Task: estimate the r²SCAN+U+rVV10 result for Co5MnO12 in C2/m.
Answer: modulus of rigidity (G) 45.9 GPa, Young's modulus 116 GPa, Poisson's ratio σ 0.26, volumetric mass density 5.02 g/cm^3, bulk modulus under hydrostatic loading 45.5 GPa and universal anisotropy index A^U 11

Q: What does r2SCAN meta-GGA give for monoclinic Ga1 La1 Ni1 in C2/m?
A: The modulus of rigidity (G) is 30.2 GPa, the Young's modulus is 78.7 GPa, the Poisson's ratio σ is 0.30, the volumetric mass density is 7.19 g/cm^3, the bulk modulus under hydrostatic loading is 63.0 GPa and the universal anisotropy index A^U is 2.7.

Task: estimate the r2SCAN meta-GGA result for cubic Be5 Pt1 in F-43m.
Answer: modulus of rigidity (G) 175 GPa, Young's modulus 393 GPa, Poisson's ratio σ 0.12, volumetric mass density 7.53 g/cm^3, bulk modulus under hydrostatic loading 174 GPa and universal anisotropy index A^U 0.01

Task: estimate the r2SCAN meta-GGA result for orthorhombic Ca3 Ga2 Si2 in Immm.
Answer: modulus of rigidity (G) 41.9 GPa, Young's modulus 100 GPa, Poisson's ratio σ 0.20, volumetric mass density 3.18 g/cm^3, bulk modulus under hydrostatic loading 54.4 GPa and universal anisotropy index A^U 0.27

Q: What does r2SCAN meta-GGA give for tetragonal Ga1 Rh5 Zn4 in P4/mmm?
A: The modulus of rigidity (G) is 89.5 GPa, the Young's modulus is 234 GPa, the Poisson's ratio σ is 0.31, the volumetric mass density is 10.5 g/cm^3, the bulk modulus under hydrostatic loading is 200 GPa and the universal anisotropy index A^U is 0.38.

Task: estimate the r2SCAN meta-GGA result for monoclinic Fe1 N2 Sr2 in C2/m.
Answer: modulus of rigidity (G) 31.5 GPa, Young's modulus 80.3 GPa, Poisson's ratio σ 0.28, volumetric mass density 4.70 g/cm^3, bulk modulus under hydrostatic loading 54.9 GPa and universal anisotropy index A^U 1.4

Q: What does r2SCAN meta-GGA give for tetragonal Nb2 Ti1 Zr1 in P4mm?
A: The modulus of rigidity (G) is 29.5 GPa, the Young's modulus is 81.8 GPa, the Poisson's ratio σ is 0.39, the volumetric mass density is 7.01 g/cm^3, the bulk modulus under hydrostatic loading is 120 GPa and the universal anisotropy index A^U is 0.84.

Task: estimate the r2SCAN meta-GGA result for tetragonal La2 Ni4 P3 Sb1 in P-4m2.
Answer: modulus of rigidity (G) 55.7 GPa, Young's modulus 146 GPa, Poisson's ratio σ 0.31, volumetric mass density 7.28 g/cm^3, bulk modulus under hydrostatic loading 130 GPa and universal anisotropy index A^U 0.25

Q: What does r2SCAN meta-GGA give for tetragonal Al8 Mg1 in I4/mmm?
A: The modulus of rigidity (G) is 43.0 GPa, the Young's modulus is 110 GPa, the Poisson's ratio σ is 0.28, the volumetric mass density is 2.68 g/cm^3, the bulk modulus under hydrostatic loading is 83.4 GPa and the universal anisotropy index A^U is 0.09.

Task: estimate the r2SCAN meta-GGA result for orthorhombic Co1 In1 Mg2 in Cmcm.
Answer: modulus of rigidity (G) 33.2 GPa, Young's modulus 83.2 GPa, Poisson's ratio σ 0.25, volumetric mass density 4.81 g/cm^3, bulk modulus under hydrostatic loading 54.4 GPa and universal anisotropy index A^U 0.85

Q: What does r2SCAN meta-GGA give for orthorhombic K3 O4 Pt2 in Cmcm?
A: The modulus of rigidity (G) is 17.9 GPa, the Young's modulus is 47.3 GPa, the Poisson's ratio σ is 0.32, the volumetric mass density is 5.86 g/cm^3, the bulk modulus under hydrostatic loading is 43.4 GPa and the universal anisotropy index A^U is 1.4.

Task: estimate the r2SCAN meta-GGA result for trigonal Ba1 O3 Ti1 in P-3m1.
Answer: modulus of rigidity (G) 78.4 GPa, Young's modulus 200 GPa, Poisson's ratio σ 0.27, volumetric mass density 5.81 g/cm^3, bulk modulus under hydrostatic loading 148 GPa and universal anisotropy index A^U 0.43
When Ba1 O3 Ti1 (P4mm) is measured, the Young's modulus is 110 GPa (298 K, poled ceramic) and the density is 6.02 g/cm³ (300 K). When Ba1 O3 Ti1 (tetragonal, P4mm) is measured, the shear modulus is 67 GPa (293 K, polycrystal average from single-crystal data), the Poisson's ratio is 0.332 (293 K, polycrystal average from single-crystal data) and the bulk modulus is 177 GPa (polycrystal, 293 K).

Task: estimate the r²SCAN+rVV10 result for triclinic Cl5 P4 S5 Ta1 in P-1.
Answer: modulus of rigidity (G) 5.9 GPa, Young's modulus 15.3 GPa, Poisson's ratio σ 0.30, volumetric mass density 2.86 g/cm^3, bulk modulus under hydrostatic loading 12.7 GPa and universal anisotropy index A^U 1.5

Task: estimate the r2SCAN meta-GGA result for tetragonal La4 Ni2 Ru1 in I-42d.
Answer: modulus of rigidity (G) 10.8 GPa, Young's modulus 30.4 GPa, Poisson's ratio σ 0.40, volumetric mass density 7.29 g/cm^3, bulk modulus under hydrostatic loading 51.1 GPa and universal anisotropy index A^U 1.8

Q: What does r2SCAN meta-GGA give for cubic Dy1 Tl3 in Pm-3m?
A: The modulus of rigidity (G) is 18.0 GPa, the Young's modulus is 48.7 GPa, the Poisson's ratio σ is 0.35, the volumetric mass density is 12.3 g/cm^3, the bulk modulus under hydrostatic loading is 55.8 GPa and the universal anisotropy index A^U is 0.31.

Q: What does r²SCAN+rVV10 give for orthorhombic Br14 Fe1 Zr6 in Cmce?
A: The modulus of rigidity (G) is 15.5 GPa, the Young's modulus is 38.4 GPa, the Poisson's ratio σ is 0.23, the volumetric mass density is 4.64 g/cm^3, the bulk modulus under hydrostatic loading is 23.8 GPa and the universal anisotropy index A^U is 0.51.

Q: What does r2SCAN meta-GGA give for Sc3PdPtIn3 in P-6?
A: The modulus of rigidity (G) is 44.4 GPa, the Young's modulus is 115 GPa, the Poisson's ratio σ is 0.30, the volumetric mass density is 7.99 g/cm^3, the bulk modulus under hydrostatic loading is 94.5 GPa and the universal anisotropy index A^U is 0.18.

Q: What does r2SCAN meta-GGA give for tetragonal Ni6 Rh1 W1 in I4/mmm?
A: The modulus of rigidity (G) is 101 GPa, the Young's modulus is 265 GPa, the Poisson's ratio σ is 0.32, the volumetric mass density is 11.5 g/cm^3, the bulk modulus under hydrostatic loading is 236 GPa and the universal anisotropy index A^U is 1.3.

Q: What does r2SCAN meta-GGA give for monoclinic Ag1 Mg1 Se4 Sn2 in P2/m?
A: The modulus of rigidity (G) is 28.5 GPa, the Young's modulus is 74.1 GPa, the Poisson's ratio σ is 0.30, the volumetric mass density is 6.03 g/cm^3, the bulk modulus under hydrostatic loading is 62.2 GPa and the universal anisotropy index A^U is 0.31.

Q: What does r2SCAN meta-GGA give for CaPdGa2Al4 in P4/mmm?
A: The modulus of rigidity (G) is 47.2 GPa, the Young's modulus is 120 GPa, the Poisson's ratio σ is 0.27, the volumetric mass density is 4.41 g/cm^3, the bulk modulus under hydrostatic loading is 85.5 GPa and the universal anisotropy index A^U is 0.51.

Task: estimate the r²SCAN+rVV10 result for triclinic Ni2 P2 S3 Se3 in P1.
Answer: modulus of rigidity (G) 23.2 GPa, Young's modulus 57.6 GPa, Poisson's ratio σ 0.24, volumetric mass density 4.24 g/cm^3, bulk modulus under hydrostatic loading 28.2 GPa and universal anisotropy index A^U 6.3

Task: estimate the r2SCAN meta-GGA result for tetragonal Ni6 Si1 V1 in P4/mmm.
Answer: modulus of rigidity (G) 112 GPa, Young's modulus 290 GPa, Poisson's ratio σ 0.30, volumetric mass density 8.41 g/cm^3, bulk modulus under hydrostatic loading 238 GPa and universal anisotropy index A^U 0.55

Q: What does r²SCAN+rVV10 give for orthorhombic Al1 Te3 Y4 in Cmmm?
A: The modulus of rigidity (G) is 31.9 GPa, the Young's modulus is 81.3 GPa, the Poisson's ratio σ is 0.27, the volumetric mass density is 5.51 g/cm^3, the bulk modulus under hydrostatic loading is 59.7 GPa and the universal anisotropy index A^U is 2.2.

Task: estimate the r2SCAN meta-GGA result for orthorhombic Mg3 Ni1 Rh2 in Cmmm.
Answer: modulus of rigidity (G) 61.8 GPa, Young's modulus 157 GPa, Poisson's ratio σ 0.27, volumetric mass density 6.47 g/cm^3, bulk modulus under hydrostatic loading 115 GPa and universal anisotropy index A^U 0.46

Q: What does r2SCAN meta-GGA give for tetragonal Ba1 Cu2 P2 in I4/mmm?
A: The modulus of rigidity (G) is 37.8 GPa, the Young's modulus is 96.4 GPa, the Poisson's ratio σ is 0.28, the volumetric mass density is 5.63 g/cm^3, the bulk modulus under hydrostatic loading is 70.6 GPa and the universal anisotropy index A^U is 1.2.

Task: estimate the r²SCAN+rVV10 result for orthorhombic Au2 Cs2 S4 Sn1 in Fddd.
Answer: modulus of rigidity (G) 8.9 GPa, Young's modulus 23.1 GPa, Poisson's ratio σ 0.30, volumetric mass density 5.66 g/cm^3, bulk modulus under hydrostatic loading 18.9 GPa and universal anisotropy index A^U 1.2

Task: estimate the r2SCAN meta-GGA result for tetragonal Au1 Ni4 Sc5 in P4/mmm.
Answer: modulus of rigidity (G) 43.7 GPa, Young's modulus 116 GPa, Poisson's ratio σ 0.33, volumetric mass density 6.67 g/cm^3, bulk modulus under hydrostatic loading 117 GPa and universal anisotropy index A^U 0.07

Task: estimate the r2SCAN meta-GGA result for tetragonal Al1 Mo3 V4 in P4/mmm.
Answer: modulus of rigidity (G) 70.0 GPa, Young's modulus 189 GPa, Poisson's ratio σ 0.35, volumetric mass density 7.52 g/cm^3, bulk modulus under hydrostatic loading 213 GPa and universal anisotropy index A^U 0.44

Task: estimate the r2SCAN meta-GGA result for ternary skutterudite Ge3Ir2Se3 in R-3.
Answer: modulus of rigidity (G) 76.9 GPa, Young's modulus 190 GPa, Poisson's ratio σ 0.24, volumetric mass density 8.73 g/cm^3, bulk modulus under hydrostatic loading 120 GPa and universal anisotropy index A^U 0.05
Experimentally, IrGe1.5Se1.5 (alloy, skutterudite-type, ordered anions, R-3) has a density of 8.89 g/cm³ (298 K, X-ray density).

Task: estimate the r2SCAN meta-GGA result for MgWRh2 in P4/mmm.
Answer: modulus of rigidity (G) 101 GPa, Young's modulus 255 GPa, Poisson's ratio σ 0.26, volumetric mass density 11.7 g/cm^3, bulk modulus under hydrostatic loading 177 GPa and universal anisotropy index A^U 0.58

Q: What does r2SCAN meta-GGA give for Cu3Au-type Sc3In?
A: The modulus of rigidity (G) is 43.6 GPa, the Young's modulus is 107 GPa, the Poisson's ratio σ is 0.23, the volumetric mass density is 4.48 g/cm^3, the bulk modulus under hydrostatic loading is 65.7 GPa and the universal anisotropy index A^U is 0.18.
Measurements on Sc3In (hexagonal, P63/mmc) find a density of 4.38 g/cm³.

Task: estimate the r²SCAN+rVV10 result for BaLaCuSe3 in Pnma.
Answer: modulus of rigidity (G) 25.1 GPa, Young's modulus 63.7 GPa, Poisson's ratio σ 0.27, volumetric mass density 5.79 g/cm^3, bulk modulus under hydrostatic loading 44.8 GPa and universal anisotropy index A^U 0.80